[GGA-PBEsol] wurtzite GaN doped with 16.7% Sc on the cation sites, (0001) film, -2% biaxial strain, one Ga40Sc8N48 SQS (remark: not checked against measurements): kt2 (electromechanical coupling) = 1.5 %
[r²SCAN+rVV10] Ca/Hf co-substituted wurtzite Al0.67Sc0.33N with cation-site fractions of 2.08% Ca and 2.08% Hf, σ = 0, single SQS configuration, Al30Sc16HfCaN48 (remark: this method missed its lab check): kt2 (electromechanical coupling) = 22.2 %
[r²SCAN+rVV10] wurtzite Al0.67Sc0.33N with Gd on 12.5% of the cation sites, stress-free, one quasi-random Al26Sc16Gd6N48 cell (remark: this method missed its lab check): kt2 (electromechanical coupling) = 21.3 %
[r²SCAN] wurtzite GaN with Zn on 16.7% of the cation sites and Hf on 16.7% of the cation sites, (0001) film at 0% biaxial strain, one quasi-random Ga32Zn8Hf8N48 cell (remark: not checked against measurements): kt2 (electromechanical coupling) = 6.2 %